Relaxed structures from a DFT study of the reaction Rh(CH2CHCH2)* → Rh* + CH2CHCH2* on Si-terminated MnP-type RhSi(011) (axes b < a < c) precovered with 15.2 Si per nm²

They can include metastable forms and reference structures, such as a clean host or a free molecule. Learned potentials proposed many of the starting structures, and made any amorphous part.

A slab (Rh48Si72), relaxed in rev-vdW-DF2 with the first 48 atoms held:
120
Lattice="13.2151 0 0 -5.5688 11.9845 0 0 0 27.5" pbc="T T F"
Si 12.645 1.027 6
Si 5.431 1.414 6
Si 7.949 4.023 6
Si 0.735 4.41 6
Si 3.253 7.019 6
Si 9.255 7.406 6
Si -1.443 10.016 6
Si 4.559 10.403 6
Rh 10.353 0.718 6.726
Rh 1.421 2.201 6.726
Rh 5.657 3.714 6.726
Rh 9.94 5.197 6.726
Rh 0.961 6.71 6.726
Rh 5.244 8.194 6.726
Rh -3.735 9.707 6.726
Rh 0.548 11.19 6.726
Rh 3.475 0.243 6.992
Rh 7.711 1.756 6.992
Rh -1.221 3.239 6.992
Rh 3.015 4.752 6.992
Rh 7.298 6.235 6.992
Rh -1.681 7.748 6.992
Rh 2.602 9.231 6.992
Rh 6.838 10.744 6.992
Si 3.701 2.543 7.718
Si 9.702 2.93 7.718
Si -0.995 5.539 7.718
Si 5.006 5.926 7.718
Si 7.524 8.535 7.718
Si 0.31 8.922 7.718
Si 2.828 11.531 7.718
Si -4.386 11.918 7.718
Si 0.161 2.173 8.795
Si 6.162 2.559 8.795
Si 8.68 5.169 8.795
Si 1.466 5.556 8.795
Si 3.984 8.165 8.795
Si -3.23 8.552 8.795
Si -0.712 11.161 8.795
Si 5.289 11.548 8.795
Rh 6.848 0.35 9.521
Rh 11.084 1.863 9.521
Rh 2.152 3.346 9.521
Rh 6.388 4.859 9.521
Rh -2.544 6.343 9.521
Rh 1.692 7.856 9.521
Rh 5.975 9.339 9.521
Rh -3.004 10.852 9.521
Rh 4.219 1.405 9.832
Rh 8.443 2.925 9.811
Rh -0.476 4.4 9.781
Rh 3.751 5.92 9.77
Rh 8.056 7.401 9.787
Rh -0.938 8.922 9.816
Rh 3.354 10.393 9.792
Rh 7.581 11.918 9.776
Si 9.09 0.733 10.486
Si 1.939 1.067 10.525
Si 4.422 3.716 10.499
Si 10.454 4.08 10.494
Si -0.285 6.7 10.532
Si 5.777 7.059 10.462
Si 8.249 9.722 10.455
Si 1.08 10.066 10.486
Si 5.619 0.405 11.602
Si 11.647 0.771 11.576
Si 0.937 3.378 11.576
Si 6.921 3.758 11.635
Si 9.436 6.36 11.607
Si 2.214 6.774 11.593
Si 4.758 9.345 11.582
Si -2.47 9.787 11.643
Rh -1.358 3.117 12.342
Rh 2.912 4.561 12.307
Rh 6.764 10.528 12.295
Rh 7.107 6.066 12.362
Rh -1.761 7.549 12.401
Rh 2.497 9.074 12.389
Rh 3.292 0.093 12.539
Rh 7.636 1.581 12.511
Rh 4.456 7.05 12.454
Rh 8.776 8.519 12.454
Rh -0.204 10.055 12.527
Rh 4.118 11.54 12.467
Rh 0.641 1.111 12.587
Rh 4.939 2.568 12.602
Rh 9.182 4.081 12.563
Rh 0.285 5.579 12.62
Si 6.475 8.279 13.244
Si 1.822 11.25 13.17
Si 10.018 1.816 13.299
Si 2.64 2.351 13.339
Si -2.1 5.366 13.273
Si 0.587 7.872 13.278
Si -4.267 10.829 13.307
Si 5.217 4.888 13.359
Si 6.268 1.356 14.505
Si -0.799 1.894 14.458
Si 1.762 4.51 14.46
Si 3.879 8.195 14.521
Si -0.755 11.377 14.506
Si -0.561 4.189 14.729
Si 7.079 6.298 14.828
Si 9.104 8.593 14.847
Si 6.633 10.464 14.75
Si 8.37 2.586 14.928
Si 8.955 4.882 14.877
Si 3.484 5.978 14.944
Si -1.988 7.687 14.866
Si 4.527 11.465 14.925
Si 2.652 0.267 14.979
Si 2.598 10.078 15.089
Si 4.755 2.93 15.178
Si -0.097 9.145 15.18
Si 6.046 8.328 15.709
Si 10.414 1.594 15.848
Si 2.502 2.536 15.864
Si -2.192 5.524 15.871
Si -4.495 10.672 15.883
Si 5.378 5.032 15.972
